Computed values

## Co5Pt2 in No. 12
r2SCAN results
density of states within about 0.2 eV of the Fermi energy: 0.825 states/eV per atom
spin polarisation of the electronic states near the Fermi level: -68.01 %
max. atomic spin moment m_s: 1.975 Bohr magnetons

## Np2NSb in No. 166, (11-20)-oriented surface, t_film = 6.7 Å
LDA results
vacuum work function: 3.5 eV

## MgAuF5 in No. 2, neutral Mg self-interstitial, calculated in a cell of 28 atoms
HISS results
calculated gap between the highest occupied and lowest unoccupied levels: 2.878 eV

## MgCd2STe2 in Cm, (010) surface, 4.4 Å film
r²SCAN+D3(BJ)-ATM results
specific surface energy: 0.4 J m⁻²

## Fe2PtNi in I-4m2
PBEsol results
average volume per atom: 12 Å³/atom

## chalcopyrite CuBSe2, (1 1 0)-oriented surface, t_film = 9.3 Å
HSE06 results
mean nearest-neighbour (NN) spacing: 2.111 angstrom
slab thickness d between the centres of the outermost atoms: 8.644 angstrom
closest atom–atom distance: 1.919 angstrom

## G-phase Ti6Ni7Al16, neutral Ni on the Al site (12-fold site), calculated in a cell of 29 atoms
PBEsol results
density of states within about 0.4 eV of the Fermi energy: 0.474 states/eV per atom

## BiIn3Sb2Te9 in No. 8, nanosheet, 1L nanosheet
BEEF-vdW results
remark: doubtful: it includes the strain energy of another functional's geometry
E_f: -0.1 eV per atom

## Hf4PdGa in P4/mcc, Pt substituting for Pd, 1 in 4
r2SCAN results
density of states within about 0.4 eV of the Fermi energy: 0.973 states/eV per atom

## Y2Zr2O7 (yttrium zirconate) in No. 12, (0 1 0)-oriented surface, t_film = 14.1 Å
HSE06 results
specific surface energy: 1.3 J m⁻²

## Ti2FeAl3 in P63/mmc, neutral Fe-on-Ti antisite, 36-atom cell
r2SCAN results
remark: doubtful
average outward relaxation of the first-neighbor shell around the defect: -0.007 angstrom
largest displacement magnitude among host-lattice atoms: 0.074 angstrom

## Ti7Bi in I4/mmm, neutral Ti vacancy (next to 2 Bi and 10 Ti), 32-atom cell, Bi-rich
PET-OMAD-S (machine-learned potential) results
defect formation energy: 1.4 eV